{"formula": "Bi2Sb2S3Se3", "sg": "Pmc21", "xc": "SevenNet-0+D3(BJ) (machine-learned potential)", "E_form [eV atom⁻¹]": -0.39}
{"formula": "Zr4NbC5 (zirconium niobium carbide)", "sg": "R-3m", "xc": "PET-OMAD-S (machine-learned potential)", "E_form [eV atom⁻¹]": -0.90}
{"formula": "Ba2ZrTaO6 (barium zirconium tantalum oxide)", "sg": "Fm-3m", "xc": "LAK", "remark": "doubtful: it includes the strain energy of another functional's geometry", "E_form [eV atom⁻¹]": -3.43}
{"formula": "Pb2ScBiO6 (lead scandium bismuth oxide)", "sg": "R-3", "xc": "SevenNet-l3i5+D3(BJ) (machine-learned potential)", "E_form [eV atom⁻¹]": -1.71}